Simulation summary

In2PAs [P-4m2, No. 115], biaxially strained by +2.25% in the (001) plane; GFN1-xTB (tight binding); lowest optical phonon at the zone centre (negative if imaginary) 38.00 cm⁻¹
Cd2ZnS3 [Imm2, No. 44], at p = 1.5 GPa; r²SCAN+D4; lowest optical phonon at the zone centre (negative if imaginary) 48.78 cm⁻¹; mean electronic relative permittivity 5.496; long-wavelength refractive index (mean over directions) 2.344
Ta3NbTi2C6 [C2, No. 5]; MACE-MPA-0 (machine-learned potential); lowest optical phonon at the zone centre (negative if imaginary) 116.0 cm⁻¹
YTiFe4 [F-43m, No. 216]; PET-OMat-S (machine-learned potential); lowest optical phonon at the zone centre (negative if imaginary) 158.0 cm⁻¹
W15Co [Pm-3m, No. 221]; PET-OMat-S (machine-learned potential); lowest optical phonon at the zone centre (negative if imaginary) 110.9 cm⁻¹
In4PAs3 [Pmm2, No. 25]; PET-OMat-S (machine-learned potential); lowest optical phonon at the zone centre (negative if imaginary) 49.63 cm⁻¹
LiBr2F [P4/mmm, No. 123]; DFT-LDA; lowest optical phonon at the zone centre (negative if imaginary) -247.1 cm⁻¹
BaSrTi2O6 [P4mm]; DFT (PBE); lowest optical phonon at the zone centre (negative if imaginary) -99.06 cm⁻¹; mean electronic relative permittivity 5.902; long-wavelength refractive index (mean over directions) 2.429; birefringence (extraordinary less ordinary index) -0.173; vs measured: Ba0.5Sr0.5TiO3 (alloy, Pm-3m): electronic permittivity 5.37 (298 K, square of refractive index, film deposited at 0% OMR, refractive index squared), refractive index 2.37 (film, at 600 nm, 298 K)
GeSb2S4 [I-4m2, No. 119]; rVV10; lowest optical phonon at the zone centre (negative if imaginary) -168.4 cm⁻¹
Mg5SeTe4 [R3m, No. 160]; MACE-MPA-0 (machine-learned potential); lowest optical phonon at the zone centre (negative if imaginary) 25.15 cm⁻¹
Na2YTe2F [Cmmm, No. 65]; SevenNet-0 (machine-learned potential); lowest optical phonon at the zone centre (negative if imaginary) -109.6 cm⁻¹
Ag2CuAl [P4/mmm, No. 123], at p = 4 GPa; EAM (force field); lowest optical phonon at the zone centre (negative if imaginary) 114.8 cm⁻¹